We ran r²SCAN on Sc$_4$Co$_2$Cu (0001) (space group R$\bar{3}$m) (thickness t = 7.0 Å) and found that its surface energy per unit area is 1.14 J/m^2. We ran GGA-PBEsol on NbW$_4$Mo (010) (space group Amm2) (thickness t = 7.9 Å) and found that its surface energy per unit area is 3.97 J/m^2. We ran r²SCAN on BeZn$_4$S$_5$ (11$\bar{2}$0) (space group R3m) (thickness t = 3.7 Å) and found that its surface energy per unit area is 0.41 J/m^2. We ran EAM (force field) on TiCuAl$_2$ (11$\bar{2}$0) (space group R$\bar{3}$m) (thickness t = 4.2 Å) and found that its surface energy per unit area is 1.39 J/m^2. We ran PET-MAD-S 1.6 (machine-learned potential) on Fr$_5$AuBr$_4$ (100) (space group I4/mmm) (thickness t = 10.3 Å) and found that its surface energy per unit area is 0.16 J/m^2. When TaRh$_2$ (010) (space group Cmmm) (thickness t = 6.0 Å) is calculated with GGA-PBEsol, the surface energy per unit area is 2.99 J/m^2. When the (100) face of CaPtH4 (space group Immm) (thickness t = 3.9 Å) is calculated with LDA (remark: doubtful: it includes the strain energy of another functional's geometry), the surface energy per unit area is 0.57 J/m^2. When the (10-10) surface of CaPd2NiGa4 (space group R-3m) (4.8 Å film) is calculated with r²SCAN, the surface energy per unit area is 1.10 J/m^2. We ran HSE06 on HfTi$_4$N$_5$ (110) (space group I4/mmm) (thickness t = 4.3 Å) (remark: doubtful: it includes the strain energy of another functional's geometry) and found that its surface energy per unit area is 1.48 J/m^2. When the (001) surface of RuNiGeSi (space group P21) (13.9 Å film) is calculated with r²SCAN, the surface energy per unit area is 1.85 J/m^2. We ran GGA-PBEsol on TaW$_2$ (001) (space group C2/m) (thickness t = 6.1 Å) and found that its surface energy per unit area is 3.69 J/m^2. We ran r²SCAN+D3(BJ) on the (001) surface of Sc6Ag5Sn (space group Immm) (21.7 Å film) and found that its surface energy per unit area is 1.55 J/m^2. When Ba$_2$YO$_3$F (100) (space group P4/nmm) (thickness t = 4.3 Å) is calculated with HSE06, the surface energy per unit area is 0.56 J/m^2. We ran HSE06 on NaLaSe$_2$ (11$\bar{2}$0) (space group R$\bar{3}$m) (thickness t = 13.0 Å) and found that its surface energy per unit area is 0.69 J/m^2. When Cd$_2$HgSeTe$_2$ (010) (space group Cmc2$_1$) (thickness t = 3.9 Å) is calculated with r²SCAN, the surface energy per unit area is 0.19 J/m^2. When the (001) surface of BaCuSi (space group P213) (13.1 Å film) is calculated with PET-MAD-S 1.6 (machine-learned potential), the surface energy per unit area is 0.80 J/m^2. When the (110) surface of ScMnRh2 (space group Fm-3m) (8.7 Å film) is calculated with SevenNet-l3i5 (machine-learned potential), the surface energy per unit area is 1.50 J/m^2. When Sn$_3$Sb$_2$As (100) (space group I4/mmm) (thickness t = 8.5 Å) is calculated with HSE12 (remark: doubtful: it includes the strain energy of another functional's geometry), the surface energy per unit area is 0.33 J/m^2. We ran HSE06 on Pt$_7$AlGe$_2$ (100) (space group I4/mmm) (thickness t = 6.0 Å) (remark: doubtful: it includes the strain energy of another functional's geometry) and found that its surface energy per unit area is 1.63 J/m^2. We ran MS1 on Pt$_2$B (010) (space group Fddd) (thickness t = 8.6 Å) (remark: doubtful: it includes the strain energy of another functional's geometry) and found that its surface energy per unit area is 1.66 J/m^2. We ran GGA-PBEsol on Zn$_3$S$_2$Te (10$\bar{1}$0) (space group P6$_3$mc) (thickness t = 3.4 Å) and found that its surface energy per unit area is 0.49 J/m^2. We ran SevenNet-0 (machine-learned potential) on MnPt$_2$Cu$_6$ (100) (space group C2/m) (thickness t = 10.5 Å) (remark: not the ground state) and found that its surface energy per unit area is 1.34 J/m^2. When HfZrAg (100) (space group I4mm) (thickness t = 6.4 Å) is calculated with r²SCAN, the surface energy per unit area is 1.90 J/m^2. We ran HSE06 on IrPdGe$_2$ (100) (space group Pmn2$_1$) (thickness t = 5.4 Å) (remark: doubtful: it includes the strain energy of another functional's geometry) and found that its surface energy per unit area is 1.59 J/m^2.